DFT results

zircon (ZrSiO4), La incorporated on the Zr sublattice (La(Zr)), net magnetization 2 μB (q = +1), 1 μB (q = 0) by HISS (remark: such values missed their lab check) -> energy of the effective phonon mode at charge +1, 1D configuration coordinate for the +1/0 transition 38 meV, reorganization energy in charge state 0, from the optimized geometry of charge state +1 1.51 eV, Huang-Rhys parameter for charge state 0, from the relaxed geometry of charge state +1 31, energy of the effective phonon mode at charge 0, 1D configuration coordinate for the +1/0 transition 44 meV, PL band width W(0 K) for electron capture by the +1 state 0.66 eV
cubic yttrium sesquioxide (No. 206), O interstitial (O(i)), net magnetization 0 μB (q = +2), 1 μB (q = +1) by HSE06 (remark: one vibration describes it poorly; such values missed their lab check) -> energy of the effective phonon mode at charge +2, 1D configuration coordinate for the +2/+1 transition 62 meV, Huang-Rhys parameter for charge state +1, from the relaxed geometry of charge state +2 94, energy of the effective phonon mode at charge +1, 1D configuration coordinate for the +2/+1 transition 46 meV
InGaZnO4 (P2/m), Li on Zn's site next to interstitial F, with its cations ordered, net spin 2 μB at charge 0 and 1 μB at charge -1 by DD-r2SCAN (remark: the same atoms are lower as another defect; such values missed their lab check) -> energy of the effective phonon mode at charge 0, 1D configuration coordinate for the 0/-1 transition 26 meV, reorganization energy in charge state -1, from the optimized geometry of charge state 0 1.55 eV, Huang-Rhys parameter for charge state -1, from the relaxed geometry of charge state 0 45, energy of the effective phonon mode at charge -1, 1D configuration coordinate for the 0/-1 transition 31 meV
α-quartz germanium(IV) oxide (No. 152), B incorporated on the Ge sublattice (B(Ge)), spin state with total moment 2 μB for defect charge +1 and 1 μB for defect charge 0, metastable form of the defect at charge 0 by r2SCAN (remark: the same atoms are lower as another defect; such values missed their lab check) -> energy of the effective phonon mode at charge +1, 1D configuration coordinate for the +1/0 transition 18 meV, reorganization energy in charge state 0, from the optimized geometry of charge state +1 0.94 eV, Huang-Rhys parameter for charge state 0, from the relaxed geometry of charge state +1 30, energy of the effective phonon mode at charge 0, 1D configuration coordinate for the +1/0 transition 24 meV, PL band width W(0 K) for electron capture by the +1 state 0.47 eV